Computed values

compound	space group	case	theory	remark	result
TiAl₂	Cmmm	migration of a lattice Al atom into a neighboring V_Al site, 2b → 2d atomic hop of 2.8 Å on the aluminum sublattice, vector (0.5, 0, 0.5) in the a, b, c basis, axes chosen so that a < b	RPBE	not checked against measurements	energy barrier Eb 0.93 eV; reverse barrier height Eb(reverse) 0.98 eV
Rh	Fm-3m	vacancy-mediated jump of one Zr solute atom into an adjacent vacant Rh site, hop length 2.69 Å, hop vector (0, 0.5, 0.5) in units of the lattice vectors a, b, c	r²SCAN	not checked against measurements	energy barrier Eb 0.87 eV
Ag	Fm-3m	jump of one solute Ir atom into a neighboring Ag vacancy, 2.9 Å jump with fractional vector 0, 0.5, 0.5	r²SCAN	not checked against measurements	energy barrier Eb 1.30 eV
ZrSi	Cmcm	jump of one host Si atom into a neighboring Si vacancy, 3.76 Å jump with fractional vector 0, 0, -1	RPBE	not checked against measurements	energy barrier Eb 4.39 eV
AlZr	Cmcm	migration of a lattice Al atom into a neighboring V_Al site, hop length 3.37 Å, hop vector (1, 0, 0) in units of the lattice vectors a, b, c	GGA-PBEsol	not checked against measurements; not relaxed in its magnetic state	energy barrier Eb 1.93 eV
Al₃Pd₂	P-3m1	migration of a lattice Al atom into a neighboring V_Al site, Al(1a) → Al(2d) jump, d = 3.05 Å, fractional displacement (0.33, 0.67, -0.35)	GGA-PBEsol	not checked against measurements	energy barrier Eb 0.69 eV; reverse barrier height Eb(reverse) 1.00 eV
Al	Fm-3m	vacancy-mediated jump of one Re solute atom into an adjacent vacant Al site, hop length 2.83 Å, hop vector (0, 0.5, 0.5) in units of the lattice vectors a, b, c	GGA-PBEsol	not checked against measurements; may depend on the cell's size	energy barrier Eb 2.23 eV
AlRe₂	I4/mmm	migration of a lattice Re atom into a neighboring V_Re site, hop length 2.62 Å, hop vector (-0.5, 0.5, -0.16) in units of the lattice vectors a, b, c	GGA-PBEsol	not checked against measurements; not relaxed in its magnetic state	energy barrier Eb 2.07 eV
Pt₂Si	I4/mmm	migration of a lattice Si atom into a neighboring V_Si site, hop length 3.95 Å, hop vector (-1, 0, 0) in units of the lattice vectors a, b, c	GGA-PBEsol	not checked against measurements; the jump passes through an intermediate minimum	energy barrier Eb 3.07 eV
Cu3Al	Pmmn	jump of one host Cu atom into a neighboring Cu vacancy, 2.56 Å jump with fractional vector 0, 0.5, 0, from the 4e Cu site to an equivalent one, with the a axis shorter than b	GGA-PBEsol	not checked against measurements	energy barrier Eb 0.71 eV
ZrSi₂	Cmcm	migration of a lattice Si atom into a neighboring V_Si site, diffusion step of 3.47 Å between Si sites, from 4c (closest atom Si, 2.39 Å away) to 4c (closest atom Si, 2.60 Å away), displacement 0, 0.2, -0.5 in lattice coordinates	r²SCAN	not checked against measurements	energy barrier Eb 1.23 eV; reverse barrier height Eb(reverse) 1.68 eV
Ir	Fm-3m	vacancy-mediated jump of one Pd solute atom into an adjacent vacant Ir site, hop length 2.72 Å, hop vector (0, 0.5, 0.5) in units of the lattice vectors a, b, c	RPBE	not checked against measurements	energy barrier Eb 1.47 eV